Computed values

1. monoclinic TiRbSe2 in C2/c, (001) surface, 11.0 Å thin film: PBEsol+DMFT largest lasting moment of a d shell in the paramagnet 1.065 μB, largest instantaneous moment of a d shell 1.689 μB
2. Co2Pd2Ni in I4mm, (110) surface, 5.5 Å film: HSEsol density of states within about 0.2 eV of the Fermi level 0.238 states/eV per atom, spin polarisation near the Fermi level 5.02 %, largest spin moment on one atom 2.315 μB
3. tetragonal PbMg4P2As2 in P4/mmm, silicon atom occupying an arsenic lattice site (SiAs) (4-fold site), 1 in every 8 substituted: r2SCAN+rVV10 (remark: doubtful: it includes the strain energy of another functional's geometry) substitution energy 0.97 eV
4. tetragonal AlAg2Pd2 in I4/mmm, neutral silver vacancy (VAg), 25-atom supercell, elemental reference states: DFT (r2SCAN) formation energy 0.97 eV